Computed values

| Formula | Symmetry | System | Theory | Remark | Result |
|---|---|---|---|---|---|
| AlN | P63mc | cleavage through a sheet of Mn on Al sites in the (10-10) plane, wurtzite structure, 1.62 Mn per nm² or 1 per 4 primitive cells of the plane, neutral cell, cut between atomic planes 1.79 Å apart, with Al and N outermost on both sides, with Mn on the relaxed surface after cleaving | r²SCAN | may depend on the slab's thickness; on a k-mesh that may miss the band edges | calculated band gap of the slab (with its surface states) 1.33 eV |
| α-cristobalite SiO2(101) with 4.9 nm⁻² of single (non-geminal) silanols and 3.7 nm⁻² of added HF | - | recoil ejection of HF from the surface, outward-normal kick to the whole HF, not covalently bound, F 0.45 Å below the topmost atom, 1.63 nm² surface cell at 0 K | r²SCAN | on a coarse k-mesh that may miss the band edges | calculated band gap of the slab (before the kick) 6.23 eV |
| reconstructed bare monoclinic HfO2(001) with O then replaced by 2 Cl at 5.7 per nm² | - | recoil ejection of HfCl2 from the surface, HfCl2 pushed outward along the surface normal as a whole, 1 Hf-O and 2 Hf-Cl bonds to the substrate, Hf 1.98 Å under the highest atom, 1.06 nm² surface cell, 0 K | r²SCAN | on a coarse k-mesh that may miss the band edges | calculated band gap of the slab (before the kick) 4.28 eV |